Computed values

Task: estimate the transition-state theory on ωB97M-V//r2SCAN+rVV10 result for the reaction O-H* + Ru(EtCp)2 → O-Ru(EtCp)* + EtCpH (Ru(EtCp)2 = bis(ethylcyclopentadienyl)ruthenium) at a full inhibitor layer of (dimethylamino)trimethylsilane (bound by SiMe3(NMe2) + H* → SiC3H9* + C2H7N; 2.5 per nm²), less one molecule per cell, on α-cristobalite SiO2(101) with 4.9 single silanols per nm² (1.63 nm² cell, gas at 10 Pa) (remark: not checked against measurements; the separated products may be too high; with estimated vibrations).
Answer: E$_a$ for desorption of the gaseous product (Arrhenius, 250 °C) 1.04 eV and 250 °C desorption rate constant of the gaseous product, as log10(k/s⁻¹) 7.7